BeTe (beryllium telluride) (space group F-43m, cubic)
functional: DD-RSH-CAM
theoretical electronic band gap from the dielectric-dependent range-separated hybrid DD-RSH-CAM: 2.94 eV
lab value: band gap 2.8 eV